| Crystal | Space group | System | Method | Result |
|---|---|---|---|---|
| ordered Sc0.5In0.5N | P4/mmm, No. 123 | +1.2% shear deformation between [001] and [110] | DFT-PBE | energy relative to the unstrained cell 0.727 meV/atom; shear stress 1.527 GPa |
| gallium phosphide (GaP) | - | (001) biaxial strain, ε∥ = +1.5%, ε⊥ = 0 | GFN1-xTB (tight binding) | energy relative to the unstrained cell 4.749 meV/atom; mean in-plane stress, positive in tension 2.171 GPa |
| InBPSb | R3m, No. 160 | +1.5% equibiaxial strain in (0001) | PET-MAD-S 1.6 (machine-learned potential) | energy relative to the unstrained cell 4.628 meV/atom; mean in-plane stress, positive in tension 2.288 GPa |
| rutile-type silica | - | uniaxial strain ε = -2.4% along [110] | BKS (force field) | energy relative to the unstrained cell 9.260 meV/atom; uniaxial stress, positive in tension -16.64 GPa |
| MgZn2O3 | I4/mmm | -1.5% uniaxial strain along [001] | PET-OMat-S (machine-learned potential) | energy relative to the unstrained cell 1.085 meV/atom; uniaxial stress, positive in tension -2.300 GPa |
| β-tin | I41/amd, No. 141 | (001) biaxial strain, ε∥ = -2.4%, ε⊥ = 0 | GFN1-xTB (tight binding) | energy relative to the unstrained cell 22.90 meV/atom; mean in-plane stress, positive in tension -7.488 GPa |
| GaBP2 | P-4m2, No. 115 | +3% equibiaxial strain in (001) | AM05 | energy relative to the unstrained cell 18.03 meV/atom; mean in-plane stress, positive in tension 6.004 GPa |
| BeCdSSe | P3m1, No. 156 | (0001) biaxial strain, ε∥ = -2.25%, ε⊥ = 0 | MACE-MPA-0 (machine-learned potential) | energy relative to the unstrained cell 7.685 meV/atom; mean in-plane stress, positive in tension -2.641 GPa |